Calculated properties

* Mg and Si co-doped wurtzite GaN (8.33% and 8.33% of cation sites, respectively), (0001) thin film under +2% biaxial strain, one quasirandom Ga40Mg4Si4N48 supercell: r2SCAN+rVV10 effective coordination number of Ga 3.9, mean bond length of Ga 1.959 Å, effective coordination number of Mg 4.0, mean bond length of Mg 2.054 Å, effective coordination number of Si 3.9, mean bond length of Si 1.797 Å
* Mg and Sn co-doped wurtzite GaN (12.5% and 12.5% of cation sites, respectively), 0 GPa, Ga36Mg6Sn6N48 quasirandom supercell, single configuration: r2SCAN+rVV10 effective coordination number of Ga 3.9, mean bond length of Ga 1.951 Å, effective coordination number of Sn 4.0, mean bond length of Sn 2.052 Å, effective coordination number of Mg 4.0, mean bond length of Mg 2.051 Å
* In-substituted GaN in the layered hexagonal phase, kept flat, with In at 16.7% cation-site occupancy, epitaxial constraint: wurtzite-phase (0001), biaxial strain 0%, single quasirandom configuration, Ga40In8N48: r2SCAN+rVV10 effective coordination number of Ga 3.1, mean bond length of Ga 1.851 Å, effective coordination number of In 3.6, mean bond length of In 2.069 Å, effective coordination number of N 3.0, mean bond length of N 1.868 Å
* m-phase ZrO2 (P21/c) containing gallium at 9.38% and vanadium at 9.38% of all cations, 0 GPa, Zr26Ga3V3O64 quasirandom supercell, single configuration: r2SCAN+rVV10 effective coordination number of Ga 4.9, mean bond length of Ga 1.949 Å, effective coordination number of Zr 6.3, mean bond length of Zr 2.123 Å, effective coordination number of V 4.4, mean bond length of V 1.802 Å
* polar Pca2₁ ZrO2 containing Ga on 12.5% of cation sites together with compensating O-site vacancies on 3.12% of O sites, film constrained in plane to the (001) net of the polar phase, biaxially strained by -2%, own lowest-energy orientation, alloy modeled by one Zr28Ga4O62 SQS: r2SCAN+rVV10 effective coordination number of Ga 5.1, mean bond length of Ga 1.959 Å, effective coordination number of Zr 6.3, mean bond length of Zr 2.128 Å, effective coordination number of O 3.2, mean bond length of O 2.105 Å
* B1-phase GaN with Li occupying 4.17% and Hf occupying 8.33% of cation sites, 0 GPa, Ga42Hf4Li2N48 quasirandom supercell, single configuration: r2SCAN+rVV10 effective coordination number of Ga 5.8, mean bond length of Ga 2.108 Å, effective coordination number of Li 5.9, mean bond length of Li 2.230 Å, effective coordination number of Hf 5.9, mean bond length of Hf 2.163 Å